DFT results

According to r2SCAN ΔSCF, a Ga atom (with a share of the trapped electrons; neighbours O at 1.86, 1.87 and 1.92 Å; nearest metal Ga at 2.43 Å; 1.75 Å from the defect) at an O vacancy (charge 0; the missing O was bonded to 2 Ga and 1 Zn; nearest metals Ga at 1.4 Å, Ga at 1.7 Å, Zn at 2.3 Å, Ga at 3.1 Å and Ga at 3.1 Å) in amorphous oxide of Ga and Zn in the atomic ratio 2:1 (remark: not checked against measurements; a learned potential made the glass) has a Ga 2p chemical shift in binding energy, referenced to the average of all Ga sites in the defect-free film of -0.61 eV.

At the r2SCAN meta-GGA level, interstitial Pd at the perfect screw dislocation in Ge (space group Fd-3m) (Burgers vector 1/2⟨110⟩, line along ⟨110⟩, core structure: glide set, reconstructed with a double period, one defect per 16.1 Å of line) shows a distance between Pd and its closest neighboring atom at the core, charge 0 of 2.42 Å, a q_Löwdin(Pd) at the dislocation core, defect charge q = 0 of 0.33 e, a distance of the lowest-energy site from the dislocation core centre, charge state 0 of 0.8 Å and an excess Voronoi cell volume in the defect-free core at its preferred segregation site (charge state 0) of 5.4 %.

At the DD-r2SCAN level, S on the C site adjacent to a missing Si atom in 4H-SiC (C_h–Si_k site pair, total magnetization 2 μ_B (q = 0) and 1 μ_B (q = -1)) (remark: the spin is unsure; from an extrapolated curve; such barriers missed their lab check, and real ones can be far lower) shows a classical barrier for electron capture at charge state 0 (configuration-coordinate diagram) of 0.94 eV.

At the r2SCAN+rVV10 level, a surface Ti atom (bonded to 5 O, and to O of the adsorbate; 1.6 Å below the adsorbate-free surface's top heavy atom) beside the adsorbed product of the step O-Ti(C5Me5)(OMe)2* + H2O → O-Ti(C5Me5)(OH)(OMe)* + MeOH (earlier: Ti(C5Me5)(OMe)3 binds at O-H and loses OMe as MeOH) on (001)-oriented anatase TiO2 after surface hydroxylation (4.7 × 10¹⁴ terminal OH groups/cm²) (adsorbate coverage of 0.78 per nm²) (remark: the real surface's full reconstruction is left out; the product may have lower forms) shows a min. Ti-O bond distance of 1.89 Å, a max. Ti-O bond distance of 2.04 Å and a titanium–oxygen bond distance to the adsorbate of 2.05 Å.

According to B3LYP-D4/C-PCM, the first intermediate in the cleavage of the Al–P bond of the AlP cluster model Al(OH)2(H2O)-PH2 by HBr in aqueous solution (3 further explicit waters, etchant at 1 mol/L, its parts already together, a path on which the metal first binds the new group; at this point: with the bond whole and no new group other than water on the metal) has an Al–P(leaving group) distance of 2.847 Å.

According to HISS, S on Zn's site in zinc-blende ZnS (space group F-43m) (net spin 0 μB at charge 0 and 1 μB at charge -1) has a mass-weighted structural difference ΔQ = (Σ m_i ΔR_i²)^½ between charge states 0 and -1 of 6.71 amu^½ Å and a max. atomic displacement, 0/-1 of 0.59 Å.

At the r2SCAN meta-GGA level, Ge diffusion via vacancies in RhAl (space group Pm-3m) (occupying the Rh lattice site, associated with a missing Rh atom) (remark: not checked against measurements) shows a solute–vacancy binding enthalpy at 0 K (positive when the pair is bound) of 0.13 eV.

At the ωB97M-V/SMD//B3LYP-D4 level, the B(OH)2-OSi(OH)3 + F⁻ reaction in water (B-O cleavage, borosilicate glass cluster model) (1 M etchant, 2 more waters treated explicitly, associative channel) (remark: this method missed its lab check; the change with temperature is unreliable) shows a Gibbs energy of activation at 80 °C taken as the largest increase from the reactants or any preceding minimum of 71.0 kJ/mol and a log10 of the pseudo-first-order Eyring rate constant per bond in s⁻¹ at 80 °C and 1 mol/L etchant of 2.4.

At the rev-vdW-DF2 level, an ordered monolayer of the aminosilane C15H35NOSi (O-H* + R-SiMe2(NMe2) → O-SiMe2R* + HNMe2, R = 11-hydroxyundecyl) on α-Al2O3(0001) (hydroxylated, 15.3 μ-OH/nm²) (2.04 molecules/nm², 2 per cell) (remark: this kind of calculation missed its lab check; such changes were mostly too negative) shows a work function change upon coating (vacuum level shift, no band bending) of 0.16 eV.

At the r2SCAN molecular dynamics level, the recoil ejection of Cl from the surface of initially bare amorphous InGaZnO4, then with 6.0 HCl per nm² added (outward normal impulse on the chlorine atom, bound to 1 surface zinc atom and recessed 0.59 Å from the highest atom, 1.16 nm² simulation cell at 0 K) (remark: not checked against measurements; the fragment may still share charge with the slab where its flight was stopped; a learned potential made the glass) shows a recoil energy threshold of 4.98 eV and a ratio of threshold recoil energy to frozen-atom removal energy of 1.05.

At the HSE06 hybrid DFT level, C on B's site next to O on N's site in BN (space group F-43m) (charge +1, spin 1/2, about C3v symmetry, nucleus: B with 4 N at 1.56 Å, 4.84 Å from the atom with the most spin, mean of 3 alike) (remark: in a test radical the isotropic part was over 25% off the all-electron value) shows an isotropic ¹¹B hyperfine coupling constant of 1.10 MHz and a ¹¹B anisotropic hyperfine constant b (A∥ = a + 2b) of 0.26 MHz.

According to rev-vdW-DF2, the band of the C-H stretch of CH bonded to two C and Hf (mixed with the O-H stretch of hydrogen-bonded OH bonded to Si; 11 modes per cell) at the reacting site after the step O-Hf(C5H5)2Cl* + H2O → O-Hf(C5H5)2(OH)* + HCl (earlier: HfCp2Cl2 binds at O-H and loses Cl as HCl) on SiO2(101) (α-cristobalite, 4.9 single silanols/nm²) (simulation cell of 1.6 nm²) (remark: the product may have lower forms) has a ⟨d⟩ of the stretching bonds of 1.089 Å.

According to r2SCAN+rVV10, an SnS-type monolayer of SnSiSSe (Si and Se above, Sn and S below) (lowest form kept from a search in a 2×2 cell, on the polar form's lattice, space group P1) (remark: not checked against measurements; only roughly relaxed, and may have returned to the polar or another known form) has a magnitude of the vacuum-level difference across it of 0.60 V and an out-of-plane distance Δz between the two surface atomic planes of 3.43 Å.

At the harmonic transition-state theory on rev-vdW-DF2 level, O3* → O2* + O* on Rh(211) with 1.7 hfac ligands per nm² preadsorbed (1.78 nm² cell, hfac: hexafluoroacetylacetonate) (remark: this method missed its lab check on clean surfaces' barriers; the layer has a lower arrangement that the search missed; the search may have missed a lower arrangement of the layer) shows a base-10 logarithm of the per-site reverse rate constant in s⁻¹ at 300 °C and unit coverages of -9.2 and a log10 of the reactive sticking probability at 300 °C, assuming no blocking by the layer of 0.0.

According to HSE06 hybrid DFT, Co on the Ti site in antiferrodistortive SrTiO3 (net magnetization 4 μB (q = -1), 3 μB (q = -2)) (remark: depends on the cell's size; may include a distortion of the host itself; such energies were too low in their lab check) has a vertical emission energy for recombination of a conduction band electron with the defect in charge state -1 of 0.60 eV, a vertical defect-to-conduction-band transition energy, initial charge -2 of 2.53 eV, a vertical optical emission energy, defect to valence band, charge -2 before capture of 0.82 eV and an E_opt (vertical), hole photoionization to the valence band from charge -1 of 2.75 eV.

At the r2SCAN meta-GGA level, an O atom (bonded to 1 In and 2 Ga; 3.52 Å from the defect) at interstitial H (charge +1; as a hydroxyl; nearest metals Ga at 2.4 Å, Ga at 2.4 Å, Zn at 2.6 Å, Zn at 2.7 Å and In at 2.8 Å) in amorphous In-Ga-Zn-O (In:Ga:Zn = 1:2:1) (remark: not checked against measurements; a learned potential made the glass; without the cell's charged background, about 0.2 eV higher per unit of positive charge; with the core hole its sign may differ) shows an initial-state chemical shift of the O 1s binding energy from its mean in the defect-free film of 0.10 eV and an initial-state chemical shift of the O 1s XPS binding energy from the same atom's defect-free value of 0.11 eV.

According to HSE06-D3(BJ)//r2SCAN+rVV10, the ligand transfer F* + BCl3 → Cl* + BFCl2, which hands Cl to a top La atom (originally bonded to 9 F; already with 1 Cl in place of as many F) on LaF3(0001) slab (cell area 1.33 nm²) (remark: r2SCAN+rVV10 missed its lab check on barriers; a lower path may exist; other bonds change too) has an activation barrier relative to the adsorbed state of 0.58 eV, a relative energy of the transition state, with the separated reactants as zero of -0.81 eV and a backward barrier from the adsorbed product state of 0.44 eV.

According to HSE06 on r2SCAN geometries, InP (F-43m) with F on 3.12% of the P sites (6.1×10²⁰ cm⁻³) (periodic array of neutral dopants, at the undoped r2SCAN+rVV10 lattice, site symmetry mm2, no spin-orbit coupling) (remark: not checked against measurements; another form is close in energy, and other methods may prefer it; other states lie between the host-like edges) has a calculated doped-minus-undoped band gap difference using the host-like band edges of 0.231 eV and a calculated energy gap between the highest occupied and lowest unoccupied bands of the doped cell on the k-point mesh of 1.552 eV.

At the r2SCAN on HSE06 geometries level, Li on Ga's site next to Li on Ga's site in β-Ga2O3 (space group C2/m) (charge -1, spin 1/2, on the Ga site with 4 O at a mean 1.84 Å and the Ga site with 4 O at a mean 1.84 Å, about C2 symmetry, nucleus: Li with 4 O at 1.87 to 2.10 Å, part of the defect, 1.91 Å from the atom with the most spin, mean of 2 alike) (remark: the sign means little, as η is near 1) shows a ⁷Li quadrupole coupling constant (QCC) of -0.25 MHz.

According to rev-vdW-DF2 on r2SCAN+rVV10 geometries, one Si atom on unsupported pristine monolayer WS2 in the 1H phase (remark: barely checked against measurements; a lower state that displaces an atom of the sheet isn't counted) has an E_ads at the preferred site (vs. isolated atom, > 0 if bound) of 1.36 eV.

According to r2SCAN with HSE06 band edges, interstitial F in bixbyite La2O3 (chemical potentials referenced to the elemental phases) (remark: a lower state may be missing; not checked against measurements) has a defect formation enthalpy with the Fermi energy at midgap of -4.21 eV and an energetically most favorable charge state, Fermi level halfway between VBM and CBM of -1 e.

According to r2SCAN+rVV10, Ge dangling bond with two Ge and one O back bonds near the Ge(001)/SiO2 interface (0.6 Å into the Ge from interface 1, total charge 0, reaction: Ge• + HF → Ge-F + H) (remark: one path at one site in one model; not checked against measurements) has a reaction energy at infinite separation of reactants and products of 0.87 eV.

According to r2SCAN+rVV10, a free-standing (001) film of 6 cation layers cut from polar orthorhombic (Pca21) HfO2 (polar axis c, 1×2 cell, with 2 × (OH⁻ added on the positive face and H⁺ added on the negative face), doped with 1 Mg for Hf and 1 O vacancy per 52 Å² cell, dopants in the middle layers) (remark: not checked against measurements; the doped film is only metastable; includes a lasting rearrangement of the host; includes a rearrangement of a face) has a Mg incorporation energy from rock salt MgO with monoclinic HfO2 formed of 0.543 eV per Mg.

At the PBEsol on HSE06 geometries level, Ga on the Mg site adjacent to Ga on the Mg site in MgO (charge -1, spin 1/2, about C2h symmetry, nucleus: Mg with 6 O at 2.01 to 2.12 Å, 4.45 Å from the atom with the most spin, mean of 2 alike) (remark: this charge is never the stable one; the isotropic part lacks core polarization) shows a ²⁵Mg Fermi contact term a_iso of -2.69 MHz and a b(²⁵Mg) = (A∥ − a)/2 of -0.25 MHz.

According to PBEsol on r2SCAN+rVV10 geometries, (0001)-oriented wurtzite Al0.67Sc0.33N between short-circuited titanium-terminated TiN(111) electrodes (8 cation planes thick, ordered alloy with zigzag chains of the rarer cation, rock-salt TiN strained to fit the film, abrupt single-domain model, with W in place of the metal of the electrode's first plane at its top interface) (remark: not checked against measurements; the electrode is strained by up to 5.6%; an electrode reconstructed) has a Φ_Bn(P↑) − Φ_Bn(P↓), averaged over both interfaces of -0.14 eV and a [E(P↑) − E(P↓)]/A of -0.96 J m-2.

At the r2SCAN+rVV10 level, N2H4 on pristine cubic (bixbyite) In2O3(111) (adsorbed without dissociation, 0.56/nm²) shows a net Bader charge of the adsorbate of 0.14 e and an adsorption-induced vacuum level shift of -0.73 eV.

At the r2SCAN meta-GGA level, N on the S site adjacent to N on the S site in 2H-WS2 (2H polytype, at the measured lattice, charge 0, Cs symmetry, local vibrational mode: the highest of 8, shared by the defect's N and N) shows a harmonic wavenumber ν̃ of 629 1/cm and an ω_harm (¹⁴N → ¹⁵N at both defect N sites) of 609 1/cm.

According to r2SCAN meta-GGA, a Ga atom (bonded to 5 O; 3.52 Å from the defect) at interstitial H (charge +1; as a hydroxyl; nearest metals Ga at 2.3 Å, In at 2.6 Å, In at 2.6 Å, Ga at 2.7 Å and Ga at 2.7 Å) in amorphous oxide of In and Ga in the atomic ratio 1:2 (remark: such values missed their lab check; a learned potential made the glass) has a nuclear quadrupole coupling constant C_Q of ⁷¹Ga of 14.0 MHz and an asymmetry parameter of the nuclear quadrupole interaction of 0.39.

According to HSE06-D3(BJ)//r2SCAN+rVV10, the reaction SiCl3* → SiCl2* + Cl* (decomposition of an adsorbed fragment; the group's Cl moves to a surface Si atom that is two bonds from its site, and its Si atom bonds to a surface Si atom that is bonded to its site) at two neighbouring rebonded atoms at a step's foot (Si-SiCl3 and Si-Cl) on otherwise clean Si(001)-(2×1) with rebonded SB step edges (surface supercell of 4.73 nm²) (remark: not checked against measurements; a bare dimer is flat rather than buckled in some state; its electronic state is in doubt; the steps were kept buckled, though a level form with spins is lower in some methods) has an E_rxn of -0.60 eV and a reaction energy to the product at the most stable site found of -0.95 eV.

According to harmonic transition-state theory on RPBE//rev-vdW-DF2, the reaction Ni(iPr-amd)2* → Ni(CH3CH(CH3)NC(CH2)NCH(CH3)CH3)(iPr-amd)* + H* on Ni/Si-terminated NiSi(111) precovered with 3.9 CH3 per nm² (1.54 nm² cell, iPr-amd: N,N'-diisopropylacetamidinate) (remark: the surface itself rearranges; the layer rearranges into a higher form than its reference, and a lower one may exist; may be too fast, as any rise to the separated fragments isn't counted) has a log10 of the reactive sticking probability at 300 °C, assuming no blocking by the layer of -55.3.

According to PBEsol on r2SCAN geometries, an extra Ru atom in amorphous Sc2O3 (charge 0, mean over cells) (remark: not checked against measurements; a learned potential made the glass) has a migration energy barrier to a distance of 10 Å, referenced to the lowest site of 2.26 eV.

At the RPBE//rev-vdW-DF2 level, the reaction Al(acac)Cl2* → AlCl2* + acac* on Al-terminated Ni2Al3(10-11) (acac: acetylacetonate) (remark: DFT didn't follow the whole path) shows an activation energy from the adsorbed reactant of 0.99 eV and a transition-state energy referenced to the vapor-phase reactant of -0.03 eV.